Calculated properties

With HSE06, we obtain for a pair made of a chlorine atom occupying a carbon lattice site and hydrogen in an interstitial position (Cl_{C}–H_{i}) in 4H-carborundum (energetically preferred configuration in each charge state) (remark: not checked against measurements) an Ω_rel at q = 0 of 15.0 Å³, a formation energy sensitivity to equibiaxial tensile strain in the (001) plane for the defect with charge 0, ∂E_form/∂ε of -409 meV/%, a lowest slope of formation energy vs. tensile strain among defect orientations, uniaxial stress along [100], charge 0 of -177 meV/% and a rate of change of the formation energy with uniaxial-stress tensile strain along [100], q = 0, highest value over orientations of -132 meV/%. Calculations on oxygen on a lattice site (OGe) in α-germanium (energetically preferred configuration in each charge state) with DD-r2SCAN yield a relaxation volume (charge state -1, electron reservoir at the VBM) of -10.7 Å³, a relaxation volume at charge -1, Fermi level at the bottom of the conduction band of -18.5 Å³, a minimum dE_f/dε over defect orientations for biaxial tensile strain in the (001) plane, q = -1, E_F at the VBM of -3 meV/%, a largest (most positive) strain derivative of the formation energy among defect orientations, (001) biaxial tension, charge state -1, Fermi level at the valence band maximum of 199 meV/%, a rate of change of the formation energy with uniaxial-stress tensile strain along [110], q = -1, Fermi energy at the valence band edge, lowest value over orientations of -1 meV/% and a max ∂E_form/∂ε for [110] uniaxial stress, tension positive, maximum taken over orientations, charge state q = -1, ε_F = VBM of 136 meV/%.